DFT results

Calculations on Pb$_4$SiGe$_3$ (P3m1, #156) with hybrid DFT (HSE06) yield an elastic stiffness c33 of 98.13 GPa, an elastic stiffness c44 of 22.02 GPa, a VRH Poisson's ratio of 0.248, a polycrystalline longitudinal sound velocity of 3.342 km/s, a v$_t$ (polycrystal) of 1.933 km/s and a Debye temperature from elastic constants of 203.1 K.

With hybrid DFT (HSE06), we obtain for MoNi$_3$Zn$_2$ (P4/mmm, #123) an elastic stiffness c33 of 229.3 GPa, an elastic stiffness c44 of 122.0 GPa, a VRH Poisson's ratio of 0.296, a polycrystalline longitudinal sound velocity of 5.675 km/s, a v$_t$ (polycrystal) of 3.056 km/s and a Debye temperature from elastic constants of 442.6 K.

With GFN1-xTB (tight binding), we obtain for Ge$_3$C (R3m, #160) an elastic stiffness c33 of 197.4 GPa, an elastic stiffness c44 of 38.02 GPa, a VRH Poisson's ratio of 0.360, a hardness (Vickers, empirical estimate) of 4.366 GPa, a polycrystalline longitudinal sound velocity of 5.072 km/s and a v$_t$ (polycrystal) of 2.374 km/s.

Calculations on SrMgGa$_3$ (I$\bar{4}$m2, #119) with DFT-PBEsol yield an elastic stiffness c33 of 103.9 GPa, an elastic stiffness c44 of 45.76 GPa, a VRH Poisson's ratio of 0.200, a polycrystalline longitudinal sound velocity of 4.515 km/s, a v$_t$ (polycrystal) of 2.765 km/s and a Debye temperature from elastic constants of 326.5 K.

Calculations on LaCaNi$_4$In$_2$ (P$\bar{6}$m2, #187) with DFT-PBEsol yield an elastic stiffness c33 of 69.58 GPa, an elastic stiffness c44 of 22.14 GPa, a VRH Poisson's ratio of 0.301, a polycrystalline longitudinal sound velocity of 3.818 km/s, a v$_t$ (polycrystal) of 2.036 km/s and a Debye temperature from elastic constants of 252.8 K.

Calculations on Ba4LiZn (P4/mmm) with DFT-PBEsol yield an elastic stiffness c33 of 17.88 GPa, an elastic stiffness c44 of 10.17 GPa, a VRH Poisson's ratio of 0.197, a polycrystalline longitudinal sound velocity of 2.464 km/s, a v$_t$ (polycrystal) of 1.514 km/s and a Debye temperature from elastic constants of 142.4 K.

With DFT-PBEsol, we obtain for CaYCu$_2$Ge$_2$ (P$\bar{3}$m1, #164) an elastic stiffness c33 of 74.20 GPa, an elastic stiffness c44 of 48.79 GPa, a VRH Poisson's ratio of 0.241, a polycrystalline longitudinal sound velocity of 4.843 km/s, a v$_t$ (polycrystal) of 2.828 km/s and a Debye temperature from elastic constants of 350.0 K.

With DFT-PBEsol, we obtain for Ca$_2$Pd$_3$Al (R$\bar{3}$m, #166) an elastic stiffness c33 of 175.1 GPa, an elastic stiffness c44 of 24.79 GPa, a VRH Poisson's ratio of 0.318, a polycrystalline longitudinal sound velocity of 4.834 km/s, a v$_t$ (polycrystal) of 2.496 km/s and a Debye temperature from elastic constants of 315.1 K.

With rev-vdW-DF2, we obtain for Li$_2$TiCl$_6$ (R$\bar{3}$, #148) an elastic stiffness c33 of 29.10 GPa, an elastic stiffness c44 of 6.90 GPa and a VRH Poisson's ratio of 0.245.

With DFT-PBEsol, we obtain for HfTi$_2$InB (P4/mmm, #123) an elastic stiffness c33 of 321.6 GPa, an elastic stiffness c44 of 73.50 GPa, a VRH Poisson's ratio of 0.210, a polycrystalline longitudinal sound velocity of 5.755 km/s, a v$_t$ (polycrystal) of 3.485 km/s and a Debye temperature from elastic constants of 447.5 K.

Calculations on CaCuAsN (P4/nmm, #129) with DFT-PBEsol yield an elastic stiffness c33 of 212.3 GPa, an elastic stiffness c44 of 49.18 GPa, a VRH Poisson's ratio of 0.297, a polycrystalline longitudinal sound velocity of 5.431 km/s, a v$_t$ (polycrystal) of 2.918 km/s and a Debye temperature from elastic constants of 389.9 K.

Calculations on Li2GaAlO4 (I-4) with DFT-PBEsol yield an elastic stiffness c33 of 143.0 GPa, an elastic stiffness c44 of 83.59 GPa, a VRH Poisson's ratio of 0.283, a polycrystalline longitudinal sound velocity of 6.842 km/s, a v$_t$ (polycrystal) of 3.763 km/s and a Debye temperature from elastic constants of 571.1 K.